substitutional Mg on the In site near the amorphous Al2O3/bixbyite In2O3(001) interface, located in bixbyite-type In2O3 at a distance of 3.8 Å from interface 1; TASK (remark: one site in one model; the same calculation in HSE06 missed its lab check); ε(+1/-1) − E_VBM of bixbyite In2O3 0.09 eV